Relaxed structures from a DFT study of P on S's site at the perfect screw dislocation in ZnS (F-43m)

They can include metastable forms and reference structures, such as a clean host or a free molecule. Learned potentials proposed many of the starting structures, and made any amorphous part.

The defect in the dipole's cell (PS287Zn288, charge -1), relaxed in r2SCAN:
576
Lattice="20.1315 -18.6379 1.9058 19.5898 18.6379 -1.9058 0 0 15.2456" pbc="T T T"
Zn 13.946 9.666 -0.689
Zn 27.183 9.742 -0.745
Zn 24.976 6.635 -0.65
S 24.979 8.969 -0.601
S 13.939 11.974 -0.632
S 22.778 5.848 -0.537
Zn 18.359 6.577 -0.529
S 18.361 8.906 -0.538
Zn 20.553 9.706 -0.51
S 20.549 12.035 -0.394
Zn 16.118 12.78 -0.44
Zn 22.738 12.833 -0.43
S 16.132 15.093 -0.205
S 22.702 15.162 -0.203
Zn 18.286 15.9 -0.139
S 1.882 -0.385 0.169
Zn 4.058 0.425 0.218
Zn 37.157 0.34 0.264
Zn 11.922 -2.743 0.397
S 34.975 -0.461 0.361
S 8.471 -0.35 0.409
S 4.03 2.748 0.444
S 29.657 -3.43 0.52
Zn 6.219 3.535 0.617
Zn 32.721 3.442 0.651
S 6.22 5.861 0.663
Zn 29.662 -5.763 0.775
Zn 30.488 0.362 0.769
S 30.506 2.699 0.843
S 32.709 5.788 0.79
Zn 8.43 6.609 0.881
Zn 10.626 9.717 0.938
Zn 28.293 6.612 1.025
Zn 9.794 -5.763 1.129
S 10.656 2.68 1.063
S 12.851 5.78 1.117
S 28.289 8.951 1.133
Zn 10.636 0.355 1.156
S 26.084 5.865 1.241
S 15.056 8.878 1.231
S 7.592 -6.557 1.309
Zn 12.866 3.447 1.266
Zn 26.086 3.533 1.29
Zn 15.056 6.555 1.277
Zn 23.865 9.735 1.322
S 9.81 -3.43 1.362
S 17.286 2.679 1.442
S 19.472 5.812 1.383
Zn 21.667 6.611 1.371
S 21.669 8.943 1.387
Zn 17.245 9.681 1.365
Zn 31.797 -2.845 1.532
S 28.318 -0.365 1.491
S 23.891 2.748 1.462
Zn 19.479 3.482 1.49
S 17.242 12.005 1.464
S 23.862 12.069 1.454
Zn 19.424 12.804 1.523
Zn 5.293 -2.665 1.637
S 15.13 -0.459 1.567
S 21.741 -0.385 1.737
Zn 17.317 0.35 1.654
Zn 23.926 0.421 1.688
Zn 21.575 15.935 1.734
S 19.4 15.13 1.752
S 19.662 -3.512 2.055
Zn 15.257 -2.763 2.072
Zn 21.849 -2.704 2.073
S 5.17 -0.358 2.106
S 38.306 -0.416 2.131
Zn 0.761 0.389 2.098
S 26.27 -3.453 2.206
Zn 19.742 -15.162 2.325
S 17.516 -6.637 2.345
Zn 19.708 -5.838 2.284
S 13.085 -3.557 2.309
Zn 28.467 -2.653 2.316
Zn 33.82 0.303 2.337
Zn 7.338 0.45 2.318
S 17.553 -15.959 2.375
S 19.741 -12.827 2.429
Zn 21.935 -12.03 2.44
S 21.938 -9.698 2.422
Zn 17.523 -8.968 2.446
S 24.126 -6.573 2.352
Zn 15.323 -12.086 2.536
Zn 24.137 -8.904 2.487
Zn 26.333 -5.785 2.462
S 31.636 -0.452 2.538
S 33.831 2.666 2.522
S 7.335 2.767 2.534
S 15.325 -9.751 2.579
Zn 13.106 -5.873 2.553
S 28.551 -9.703 2.674
S 30.751 -6.611 2.709
Zn 31.606 6.581 2.723
Zn 29.404 3.481 2.803
S 9.54 5.814 2.817
Zn 10.902 -8.919 2.866
Zn 9.539 3.483 2.924
S 29.399 5.823 2.902
S 11.74 8.911 2.877
S 10.903 -6.582 2.988
Zn 11.746 6.585 2.995
Zn 13.952 9.655 3.13
Zn 27.184 9.742 3.066
Zn 6.471 -5.786 3.247
Zn 32.963 -5.798 3.179
S 11.807 -0.52 3.215
S 13.971 2.65 3.204
S 27.196 2.765 3.183
S 16.165 5.775 3.2
Zn 24.977 6.635 3.161
S 24.98 8.969 3.21
S 13.958 11.958 3.188
Zn 16.169 3.445 3.326
S 22.779 5.848 3.274
Zn 18.359 6.577 3.281
S 18.362 8.907 3.271
Zn 20.554 9.707 3.3
P 32.918 -3.535 3.402
Zn 8.592 -2.62 3.423
Zn 13.984 0.311 3.423
Zn 27.214 0.439 3.399
S 20.592 2.716 3.408
Zn 22.784 3.516 3.363
S 20.549 12.037 3.415
Zn 16.12 12.789 3.374
Zn 22.739 12.834 3.381
S 6.425 -3.448 3.494
Zn 35.049 -2.781 3.624
S 18.442 -0.419 3.591
S 25.031 -0.359 3.61
Zn 20.629 0.389 3.62
S 16.11 15.109 3.616
S 22.702 15.163 3.609
Zn 18.273 15.902 3.682
Zn 18.551 -2.737 3.939
S 16.37 -3.544 3.996
S 22.964 -3.476 4.008
S 1.883 -0.382 3.98
Zn 4.059 0.427 4.03
Zn 25.157 -2.67 4.069
Zn 37.175 0.36 4.07
S 20.864 -15.919 4.216
S 20.818 -6.603 4.203
Zn 16.408 -5.867 4.247
Zn 23.015 -5.805 4.236
Zn 11.922 -2.743 4.209
S 35.011 -0.433 4.171
S 8.471 -0.349 4.221
Zn 16.434 -15.192 4.304
Zn 23.051 -15.121 4.26
S 23.048 -12.79 4.348
Zn 18.63 -12.064 4.342
S 18.633 -9.729 4.349
Zn 20.829 -8.934 4.32
S 29.599 -3.427 4.326
S 4.033 2.752 4.256
S 16.435 -12.852 4.425
S 25.246 -9.672 4.41
S 14.218 -6.65 4.447
S 27.443 -6.564 4.398
Zn 6.221 3.541 4.428
Zn 25.246 -12.001 4.461
Zn 14.217 -8.979 4.499
Zn 29.656 -5.742 4.547
Zn 30.528 0.358 4.542
Zn 32.724 3.448 4.458
S 6.226 5.867 4.475
Zn 27.455 -8.893 4.55
S 32.711 5.793 4.603
S 12.009 -9.717 4.741
S 30.513 2.7 4.671
Zn 8.436 6.62 4.691
Zn 10.637 9.739 4.744
Zn 28.294 6.613 4.837
Zn 9.795 -5.763 4.94
S 10.656 2.681 4.875
S 12.852 5.78 4.929
S 28.289 8.952 4.945
Zn 10.636 0.355 4.968
S 15.063 8.87 5.05
S 7.593 -6.557 5.12
Zn 12.866 3.448 5.077
Zn 26.086 3.534 5.099
S 26.085 5.866 5.053
Zn 15.058 6.548 5.092
Zn 23.866 9.735 5.132
S 9.811 -3.43 5.173
S 19.473 5.812 5.193
Zn 21.667 6.611 5.182
S 21.67 8.943 5.198
Zn 17.251 9.678 5.175
Zn 31.869 -2.725 5.274
S 28.339 -0.331 5.313
S 17.287 2.679 5.253
S 23.892 2.75 5.273
Zn 19.479 3.482 5.3
S 17.25 12.003 5.274
S 23.863 12.069 5.264
Zn 19.433 12.803 5.335
Zn 5.293 -2.664 5.448
S 15.13 -0.459 5.378
S 21.741 -0.384 5.549
Zn 17.317 0.35 5.465
Zn 23.926 0.423 5.497
Zn 21.577 15.936 5.545
S 19.401 15.13 5.565
S 19.662 -3.511 5.867
Zn 15.258 -2.763 5.883
Zn 21.849 -2.704 5.885
S 5.17 -0.357 5.918
S 38.31 -0.412 5.943
Zn 0.765 0.391 5.91
S 26.264 -3.445 6.033
Zn 19.751 -15.152 6.135
Zn 19.708 -5.838 6.096
S 13.086 -3.557 6.12
Zn 28.443 -2.614 6.089
Zn 33.842 0.306 6.107
Zn 7.338 0.452 6.129
S 17.564 -15.941 6.186
S 19.746 -12.819 6.241
S 21.941 -9.693 6.234
S 17.517 -6.636 6.157
S 24.13 -6.568 6.165
Zn 15.325 -12.084 6.347
Zn 21.94 -12.025 6.251
Zn 17.524 -8.967 6.258
Zn 24.14 -8.899 6.298
Zn 26.337 -5.78 6.27
S 31.66 -0.509 6.335
S 33.83 2.659 6.333
S 7.336 2.769 6.346
S 15.327 -9.749 6.392
Zn 13.106 -5.872 6.364
S 28.563 -9.686 6.485
S 30.762 -6.571 6.518
Zn 31.606 6.582 6.535
Zn 29.401 3.485 6.613
S 9.542 5.819 6.628
Zn 10.903 -8.918 6.677
Zn 9.54 3.486 6.734
S 29.399 5.826 6.716
S 11.74 8.921 6.685
S 10.903 -6.582 6.8
Zn 11.748 6.59 6.804
Zn 13.95 9.664 6.932
Zn 27.184 9.742 6.877
Zn 32.974 -5.856 6.958
S 11.807 -0.52 7.026
S 13.971 2.65 7.016
S 27.193 2.774 6.999
S 16.167 5.772 7.014
Zn 24.977 6.636 6.971
S 24.98 8.969 7.021
S 13.95 11.984 6.984
Zn 6.472 -5.786 7.058
Zn 16.17 3.442 7.138
S 22.779 5.848 7.085
Zn 18.361 6.575 7.092
S 18.365 8.905 7.083
Zn 20.557 9.705 7.111
Zn 8.592 -2.619 7.234
Zn 13.984 0.311 7.234
Zn 27.208 0.449 7.21
S 20.592 2.717 7.219
Zn 22.783 3.517 7.174
S 20.553 12.035 7.227
Zn 16.136 12.773 7.183
Zn 22.742 12.833 7.192
S 32.953 -3.552 7.258
S 6.425 -3.448 7.305
Zn 35.121 -2.773 7.448
S 18.442 -0.419 7.402
S 25.029 -0.354 7.424
Zn 20.628 0.389 7.431
S 16.109 15.095 7.438
S 22.702 15.162 7.42
Zn 18.28 15.901 7.492
S 16.37 -3.544 7.808
S 22.96 -3.475 7.824
Zn 18.551 -2.737 7.75
S 1.884 -0.382 7.794
Zn 4.06 0.427 7.842
Zn 25.148 -2.662 7.889
Zn 37.17 0.348 7.876
S 20.867 -15.917 8.028
S 20.819 -6.602 8.015
Zn 23.015 -5.804 8.048
Zn 11.922 -2.743 8.02
S 34.991 -0.458 7.971
S 8.47 -0.348 8.032
Zn 16.435 -15.194 8.112
Zn 23.053 -15.118 8.072
Zn 20.829 -8.934 8.132
Zn 16.408 -5.867 8.058
S 4.033 2.752 8.068
S 16.434 -12.854 8.237
S 23.052 -12.787 8.16
Zn 18.63 -12.064 8.154
S 18.633 -9.73 8.161
S 25.252 -9.666 8.221
S 27.454 -6.554 8.21
S 29.664 -3.423 8.154
Zn 6.221 3.541 8.24
Zn 25.249 -11.997 8.272
Zn 14.217 -8.979 8.311
S 14.218 -6.65 8.259
Zn 32.723 3.444 8.267
S 6.226 5.868 8.286
Zn 27.461 -8.888 8.362
Zn 29.664 -5.752 8.38
Zn 30.513 0.346 8.354
S 32.71 5.787 8.414
S 30.514 2.684 8.474
Zn 8.435 6.619 8.504
S 12.009 -9.717 8.554
Zn 28.292 6.615 8.649
Zn 10.637 9.727 8.562
S 10.656 2.683 8.686
S 12.852 5.783 8.738
Zn 9.795 -5.762 8.751
Zn 10.636 0.357 8.778
S 28.288 8.953 8.757
S 7.593 -6.557 8.931
Zn 12.866 3.449 8.888
Zn 26.082 3.538 8.913
S 26.083 5.869 8.866
Zn 15.057 6.553 8.9
S 15.059 8.88 8.852
Zn 23.866 9.735 8.944
S 9.811 -3.429 8.984
S 19.473 5.811 9.005
Zn 21.667 6.61 8.993
S 21.671 8.942 9.01
Zn 17.253 9.672 8.986
Zn 31.786 -2.741 9.131
S 28.334 -0.345 9.12
S 17.287 2.678 9.065
S 23.889 2.752 9.085
Zn 19.479 3.481 9.112
S 17.25 11.999 9.086
S 23.864 12.068 9.076
Zn 19.435 12.801 9.146
S 15.13 -0.459 9.189
Zn 5.293 -2.664 9.26
Zn 17.317 0.35 9.277
Zn 23.922 0.426 9.31
S 21.739 -0.383 9.36
S 19.399 15.127 9.375
Zn 21.577 15.934 9.356
S 19.66 -3.511 9.679
Zn 15.257 -2.763 9.694
Zn 21.845 -2.702 9.699
S 5.17 -0.358 9.73
Zn 0.761 0.388 9.721
S 26.279 -3.446 9.839
S 38.302 -0.417 9.753
Zn 19.746 -15.158 9.946
Zn 19.707 -5.838 9.907
S 13.085 -3.557 9.932
Zn 28.456 -2.621 9.911
Zn 33.842 0.303 9.922
Zn 7.338 0.451 9.941
S 17.557 -15.955 9.996
S 21.941 -9.694 10.045
S 17.516 -6.637 9.968
S 24.132 -6.568 9.976
S 19.744 -12.824 10.052
Zn 21.938 -12.027 10.062
Zn 17.523 -8.968 10.069
Zn 24.141 -8.9 10.11
Zn 26.339 -5.783 10.085
S 31.662 -0.514 10.136
S 33.828 2.652 10.142
Zn 15.324 -12.086 10.158
S 15.326 -9.751 10.203
Zn 13.106 -5.872 10.176
S 7.336 2.768 10.157
S 28.562 -9.687 10.297
S 30.764 -6.58 10.34
Zn 31.604 6.579 10.346
Zn 29.399 3.478 10.419
S 9.541 5.817 10.439
Zn 10.902 -8.918 10.489
Zn 9.539 3.485 10.546
S 29.398 5.819 10.524
S 11.74 8.915 10.5
S 10.903 -6.581 10.611
Zn 11.748 6.585 10.617
Zn 13.951 9.658 10.745
Zn 27.183 9.744 10.689
Zn 32.972 -5.87 10.781
S 11.807 -0.52 10.837
S 13.971 2.65 10.826
S 27.192 2.768 10.807
S 16.165 5.775 10.822
Zn 24.974 6.637 10.785
S 24.979 8.97 10.834
S 13.951 11.978 10.79
Zn 6.473 -5.786 10.869
Zn 16.169 3.444 10.948
S 22.777 5.849 10.898
Zn 18.36 6.574 10.904
S 18.364 8.904 10.895
Zn 20.556 9.703 10.923
S 32.947 -3.558 11.025
Zn 8.594 -2.62 11.045
Zn 13.984 0.311 11.045
Zn 27.206 0.445 11.022
S 20.59 2.717 11.032
Zn 22.781 3.518 10.987
S 20.552 12.033 11.039
Zn 16.136 12.772 10.997
Zn 22.741 12.832 11.004
S 6.427 -3.448 11.115
S 18.44 -0.42 11.214
S 25.027 -0.357 11.232
Zn 20.626 0.39 11.243
S 16.104 15.093 11.245
S 22.706 15.161 11.228
Zn 35.117 -2.768 11.267
Zn 18.276 15.898 11.305
S 16.369 -3.545 11.619
S 22.965 -3.475 11.632
Zn 18.549 -2.737 11.563
S 1.879 -0.384 11.605
Zn 25.156 -2.665 11.699
Zn 37.169 0.345 11.692
Zn 4.056 0.425 11.654
S 20.862 -15.92 11.839
S 20.819 -6.603 11.825
Zn 11.922 -2.743 11.831
S 34.986 -0.46 11.784
S 8.471 -0.35 11.843
Zn 16.434 -15.197 11.923
Zn 23.05 -15.12 11.883
Zn 20.828 -8.935 11.943
Zn 16.407 -5.868 11.87
Zn 23.015 -5.804 11.86
S 4.03 2.75 11.879
S 16.433 -12.858 12.048
S 23.05 -12.789 11.971
Zn 18.629 -12.067 11.965
S 18.632 -9.732 11.972
S 25.251 -9.668 12.032
S 27.453 -6.557 12.023
S 29.661 -3.428 11.966
Zn 25.247 -11.999 12.084
Zn 14.216 -8.98 12.122
S 14.217 -6.651 12.07
Zn 32.723 3.441 12.081
Zn 6.219 3.538 12.051
S 6.224 5.865 12.098
Zn 27.459 -8.892 12.177
Zn 29.663 -5.76 12.205
Zn 30.499 0.349 12.188
S 32.709 5.784 12.224
S 30.512 2.684 12.282
Zn 8.434 6.615 12.316
S 12.008 -9.72 12.364
Zn 10.636 9.724 12.377
S 10.656 2.68 12.497
S 12.852 5.779 12.55
Zn 28.291 6.615 12.457
Zn 9.794 -5.762 12.563
Zn 10.636 0.355 12.59
S 28.288 8.952 12.567
S 7.592 -6.556 12.744
Zn 12.866 3.446 12.699
Zn 26.081 3.535 12.723
S 26.082 5.866 12.676
Zn 15.056 6.553 12.711
S 15.057 8.877 12.664
S 9.811 -3.429 12.796
S 19.472 5.812 12.818
Zn 21.666 6.611 12.806
S 21.669 8.943 12.823
Zn 17.25 9.673 12.798
Zn 23.865 9.735 12.756
Zn 31.781 -2.746 12.929
S 28.327 -0.355 12.929
S 17.286 2.679 12.877
S 23.888 2.75 12.895
Zn 19.478 3.482 12.925
S 17.247 11.997 12.898
S 23.862 12.069 12.888
S 15.13 -0.459 13.001
Zn 19.431 12.8 12.958
Zn 5.295 -2.665 13.07
Zn 17.316 0.351 13.089
Zn 23.921 0.424 13.121
S 21.737 -0.385 13.17
S 19.41 15.126 13.178
Zn 21.583 15.934 13.164
S 19.66 -3.512 13.489
Zn 15.257 -2.763 13.506
Zn 21.846 -2.704 13.508
S 5.17 -0.359 13.54
Zn 0.757 0.385 13.535
S 26.28 -3.449 13.647
S 38.297 -0.42 13.568
Zn 19.707 -5.839 13.718
S 13.085 -3.557 13.743
Zn 28.465 -2.634 13.745
Zn 33.835 0.299 13.748
S 17.553 -15.958 13.808
Zn 19.744 -15.161 13.758
S 17.516 -6.638 13.779
S 24.129 -6.57 13.786
Zn 7.338 0.449 13.752
S 19.742 -12.827 13.864
Zn 21.936 -12.029 13.874
S 21.939 -9.697 13.856
Zn 17.522 -8.969 13.88
Zn 24.138 -8.902 13.921
Zn 26.336 -5.784 13.899
S 31.658 -0.518 13.949
Zn 15.323 -12.088 13.97
S 15.325 -9.753 14.014
Zn 13.106 -5.873 13.987
S 33.826 2.651 13.955
S 7.335 2.766 13.968
S 28.56 -9.691 14.109
S 30.765 -6.586 14.153
Zn 29.395 3.486 14.228
Zn 31.604 6.58 14.157
Zn 10.902 -8.919 14.3
S 9.54 5.812 14.251
S 29.397 5.825 14.333
S 11.738 8.907 14.31
S 10.903 -6.582 14.422
Zn 9.539 3.481 14.358
Zn 11.747 6.581 14.428
Zn 32.979 -5.875 14.599
S 11.807 -0.52 14.648
S 13.97 2.65 14.638
S 27.191 2.765 14.616
S 16.164 5.775 14.634
Zn 6.471 -5.786 14.682
S 32.946 -3.569 14.788
Zn 27.204 0.44 14.835
S 20.591 2.716 14.843
Zn 16.168 3.445 14.76
Zn 22.783 3.516 14.799
S 6.425 -3.448 14.928
Zn 8.592 -2.62 14.857
Zn 13.984 0.31 14.857
S 18.441 -0.42 15.025
S 25.023 -0.36 15.041
Zn 35.105 -2.774 15.091
Zn 20.628 0.389 15.055
S 16.37 -3.544 15.43
S 22.961 -3.477 15.441
Zn 18.551 -2.737 15.374
Zn 25.153 -2.669 15.506
S 20.817 -6.605 15.636
S 20.86 -15.923 15.651
Zn 16.432 -15.199 15.738
Zn 23.048 -15.122 15.694
Zn 16.408 -5.868 15.681
Zn 23.013 -5.806 15.671
S 23.047 -12.792 15.782
Zn 18.628 -12.068 15.777
S 18.631 -9.733 15.784
S 25.247 -9.672 15.843
Zn 20.827 -8.937 15.754
S 27.447 -6.561 15.833
S 16.432 -12.859 15.859
Zn 25.245 -12.002 15.895
Zn 14.217 -8.98 15.933
S 14.217 -6.651 15.881
Zn 27.456 -8.894 15.988
S 12.009 -9.719 16.175
